Computed values

crystal; symmetry; case; functional; remark; result
tetragonal Fe3B; I-42m, no. 121; +3% (001) biaxial strain, out-of-plane dimension fixed; HSE06 hybrid DFT; -; theoretical band gap 0.00 eV
Ti7Fe4Co2; C2/m; at 3 GPa; r2SCAN meta-GGA; doubtful; magnetization M 0.47 μB/atom
Hf3SSeTe4; P3m1; +0.8% biaxial strain in the (0001) plane; r²SCAN+D3(BJ); -; out-of-plane strain ε_⊥ for the (0001) orientation -0.405 %
MnFe6Ge6; P6/mmm; +1% uniaxial strain along [11-20]; DFT (PBEsol); -; cell volume per atom 12.8 Å³ per atom
tetragonal AgSnBi; P4/nmm, no. 129; -; SevenNet-0 (machine-learned potential); -; energy relative to the ordered F-43m structure -6.043 meV per atom
Cu2TiSe2Te; Imm2; +3% biaxial strain in the (001) plane; DFT (PBEsol); doubtful: the gap is so narrow that the bands may be inverted; hole effective mass (harmonic mean over directions) 0.398 m0
monoclinic K2Li2HfTe4; C2/m, no. 12; -; HSE06 hybrid DFT; -; "theoretical minimum direct energy gap 1.104 eV; isotropic shear modulus μ (Hill approximation) 14.97 GPa; Young's modulus E in the Hill approximation 37.49 GPa; Voigt-Reuss-Hill Poisson ratio ν_VRH 0.253; longitudinal sound speed in the polycrystalline material 3.075 km s⁻¹; S-wave velocity of the polycrystalline material 1.769 km s⁻¹"
FeAg2Cu3Sn6; P3m1; -; PET-OMat-S (machine-learned potential); -; E_form 0.04 eV per atom
La2Co4GeSb3; P-4m2; -; r2SCAN meta-GGA; -; "density ρ 8.238 g/cm3; ⟨d_NN⟩ 2.667 Å; unit-cell parameter a 4.383 Å; length of lattice vector c 9.985 Å; average distance from the Co site to its first coordination shell 2.516 Å"
monoclinic C10H2Br2O2S2; C2/c, no. 15; -; r²SCAN+rVV10; -; average electron effective mass 3.75 m0
tetragonal Y3CoZn2; P4/mmm, no. 123; at a pressure of 1 GPa; PBEsol+SOC; -; theoretical band gap 0.00 eV
tetragonal Pt3AgIn2; P4/mmm, no. 123; -; DFT (PBEsol); -; "single-crystal elastic constant C33 205.7 GPa; single-crystal elastic constant C44 61.46 GPa; Voigt-Reuss-Hill Poisson ratio ν_VRH 0.403; longitudinal sound speed in the polycrystalline material 3.806 km s⁻¹; S-wave velocity of the polycrystalline material 1.536 km s⁻¹; elastic-constant Debye temperature T_D 202.3 K"